{"formula": "Zr15HgPb16O48", "sg": "P1, #1", "xc": "a calculation of effective masses (r2SCAN on HSE06's structure, without spin-orbit coupling)", "remark": "or more", "maximum directional electron effective mass [m_e]": 50}
{"formula": "Sr16Ti6IrNbO32", "sg": "P-1", "xc": "r²SCAN", "remark": "or more", "maximum directional electron effective mass [m_e]": 50, "hole effective mass in the heaviest direction [m_e]": 50}